Simulation summary

## clean TiN (100) facet, reaction MoO2Cl2 → MoO2Cl* + Cl* at a full inhibitor layer of methanethiol (bound by MeSH → CH3S* + ½ H2; 6.2 per nm²), 1.78 nm² periodic slab model
r2SCAN+rVV10 results
remark: other bonds change too
reacting Mo···Cl separation at the transition state: 3.49 angstrom
reacting Cl···Ti separation at the transition state: 2.87 angstrom

## clean (110) facet of Mo, reaction MoCl5 → MoCl4* + Cl* at a full inhibitor layer of benzenethiol (bound by PhSH → C6H5S* + ½ H2; 2.0 per nm²), less one molecule per cell,, 1.54 nm² periodic slab model
r2SCAN+rVV10 results
transition-state Mo-Cl distance of the reacting pairs, shorter of the two: 2.93 angstrom
larger reactive Mo-Cl separation at the transition state: 3.01 angstrom
reacting Mo···Mo separation at the saddle point: 3.75 angstrom

## bare Cu(100), reaction MoCl5 → MoCl4* + Cl* at a full inhibitor layer of (dimethylamino)trimethylsilane (bound by SiMe3(NMe2) → SiC5H14N* + ½ H2; 2.0 per nm²), less one molecule per cell,, 1.01 nm² cell
r2SCAN+rVV10 results
reacting Mo···Cl separation at the transition state: 3.35 angstrom
reacting Cl···Cu separation at the transition state: 2.27 angstrom